Computed values

1. AgAuGa2S8 (P-1): DFT-PBEsol volume 18.5 Å^3/atom
2. TaCo$_2$Ni (I-4m2, tetragonal): SevenNet-l3i5 (machine-learned potential) volume 12.3 Å^3/atom
3. NbSn2S3Se3 (R3), at 4 GPa: optB88-vdW (remark: doubtful: the average over energy may be far from the value at the Fermi level itself, and can even change the other way) electronic DOS in a window of about ±0.2 eV centered on the Fermi energy 0.239 states/eV per atom
4. MoCo$_4$Ga$_3$ (P4/mmm, tetragonal): DFT-HSE06 theoretical energy gap 0.00 eV
5. VNiSi (Pnma, orthorhombic): DFT-HSE06 bulk modulus B 215 GPa
6. FeMnO$_3$ (P2$_1$/m, monoclinic), 4 GPa: DFT-PBEsol theoretical energy gap 0.00 eV
7. ordered CaNiSi$_{0.75}$Ge$_{0.25}$ (R3, rhombohedral): HISS electronic DOS in a window of about ±0.4 eV centered on the Fermi energy 0.220 states/eV per atom
8. Ni8Zn5HgGe2 (Cmmm), +0.8% biaxial strain in the (001) plane: DFT-r2SCAN unit-cell edge length a 6.498 angstrom, b-axis length 10.98 angstrom, lattice parameter c 5.508 angstrom, ρ$_{calc}$ 9.656 g cm⁻³, ⟨d$_{NN}$⟩ 2.482 angstrom, shortest bond length from Ni to its first coordination sphere 2.450 angstrom
9. CrNb$_2$CN$_2$ (P-3m1, trigonal): AM05 magnetization M 0.45 Bohr magnetons per atom
10. Zn$_2$GeVAs$_4$ (I-42m, tetragonal): PBEsol+SOC (remark: not the ground state) magnetization M 0.12 Bohr magnetons per atom
11. UCd$_2$O$_5$ (C2/c, monoclinic), (001) biaxial strain, ε$_∥$ = +3%, ε$_⊥$ = 0: DFT-PBEsol (remark: without LO-TO splitting) highest optical phonon frequency at Γ 665 cm^-1
12. TiSn2S4Se2 (C2/m): r²SCAN+rVV10 volume 23.1 Å^3/atom
13. LiGaSnSe$_4$ (C2, monoclinic): DFT-HSE06 volume 26.9 Å^3/atom
14. W$_3$Cr$_2$ (P4/mmm, tetragonal): PET-OMat-S (machine-learned potential) (remark: without LO-TO splitting) highest optical phonon frequency at Γ 317 cm^-1
15. orthorhombic HfSnTe4 (Cmc21): vdW-DF2 theoretical energy gap 0.25 eV
16. WRhNi$_2$ (P4/mmm, tetragonal), fixed TaRhNi$_2$ cell: DFT-HSE06 electronic DOS in a window of about ±0.2 eV centered on the Fermi energy 0.431 states/eV per atom, spin polarization ratio near the Fermi energy 71.93 %, VRH shear modulus G 69.14 GPa, aggregate Young's modulus Y (VRH) 187.8 GPa, elastic constant C$_{11}$ 317.0 GPa, elastic constant C$_{12}$ 181.4 GPa
17. KMn$_2$S$_2$ (I4/mmm, tetragonal): DFT-PBEsol (remark: doubtful) electronic DOS in a window of about ±0.2 eV centered on the Fermi energy 0.763 states/eV per atom, spin polarization ratio near the Fermi energy -34.48 %, highest spin moment of any atom 0.877 μ_B
18. L12 PtCu$_3$, (110) in-plane biaxial strain of +2%: DFT-HSE06 electronic DOS in a window of about ±0.2 eV centered on the Fermi energy 0.240 states/eV per atom, strain-induced change in total energy 8.486 meV per atom, mean biaxial stress (tension positive) 5.221 GPa
19. Nb$_6$MnMg (Pm-3, cubic), under uniaxial strain of -2.4% in the [111] direction, other dimensions fixed: LDA (VWN) electronic DOS in a window of about ±0.2 eV centered on the Fermi energy 0.737 states/eV per atom
20. LuAgS$_2$ (I4$_1$md, tetragonal), 6 GPa: mBEEF hole effective mass m$_h$* harmonically averaged over directions 0.475 m₀
21. Mg6MnO8 (Fm-3m), +0.5% uniaxial strain along [001]: DFT-PBEsol magnetization M 0.20 Bohr magnetons per atom
22. MnFe$_3$Si$_4$ (R3, rhombohedral), (0001) in-plane biaxial strain of -1.6%: DFT-PBEsol (remark: doubtful) strain-induced change in total energy 9.428 meV per atom
23. SrCu3InSe4 (Ama2): DFT-PBEsol volume 22.4 Å^3/atom
24. SnAsS$_3$ (C2/m, monoclinic): TASK hole effective mass m$_h$* harmonically averaged over directions 0.720 m₀, median of the optical transition energies 4.737 eV